Calculated properties

[BEEF-vdW] Nb₅Cu [P4/mmm] (remark: without LO-TO splitting): highest optical phonon frequency at Γ = 222 cm⁻¹